{"compound": "cubic Ca2Pd6Sb", "space_group": "Fm-3m", "system": "(331) surface", "method": "r2SCAN", "vacuum work function [eV]": 4.1}
{"compound": "tetragonal LuNi2Si3", "space_group": "I4/mmm", "method": "r2SCAN", "remark": "the magnetic order is undecided", "net magnetization [μB per atom]": 0.0}
{"compound": "orthorhombic Fe5Ga", "space_group": "Cmmm", "system": "Al_i", "method": "r2SCAN", "remark": "with one Fe atom pushed out of its site", "voltage on addition of one Al atom [V]": -1.13, "volume change on inserting one Al atom [Å³]": 23.1}
{"compound": "monoclinic Hf4CO", "space_group": "P21/c", "system": "B_i", "method": "r2SCAN", "binding energy for single-B insertion [eV]": 0.67, "volume change on inserting one B atom [Å³]": 4.6, "change in the cell's net magnetic moment due to a single boron interstitial [Bohr magnetons]": 0.00}
{"compound": "tetragonal Pt2Cd", "space_group": "I41/amd", "method": "r2SCAN", "ΔHf [eV atom⁻¹]": -0.3}
{"compound": "Ag2ZnIn2S5", "space_group": "Cm", "method": "r²SCAN+rVV10", "calculated bandgap energy [eV]": 0.6}
{"compound": "monoclinic GaAl7N8", "space_group": "Cm", "system": "Hg_Al", "method": "r²SCAN, against HSE06's band edges", "donor level below the CBM [eV]": 4.50, "acceptor ionisation energy (EA − EV) [eV]": 1.51, "distance of the deepest charge transition level from the closer band edge [eV]": 1.51, "defect luminescence band maximum [eV]": 3.24, "classical energy barrier to non-radiative capture at the defect [eV]": 5.49}
{"compound": "tetragonal MnCdSb", "space_group": "P4/nmm", "method": "r2SCAN", "volume per atom [A^3/atom]": 22}
{"compound": "stannite CuZn2InSe4", "method": "HSE06 with spin-orbit coupling where it matters, averaged at 300 K, over all directions", "direction-averaged hole mass from HSE06 [m₀]": 0.71}
{"compound": "Zn3SeS2", "space_group": "Cc", "method": "r2SCAN", "remark": "no self-trapped carrier was found", "EST(h⁺) [eV]": 0.00}
{"compound": "orthorhombic ScTi2N3", "space_group": "Immm", "method": "r2SCAN", "calculated bandgap energy [eV]": 0.0}
{"compound": "Sc5Cu2", "space_group": "I4/mmm", "method": "r2SCAN", "shear elastic modulus [GPa]": 38, "Young's modulus (Y) [GPa]": 97}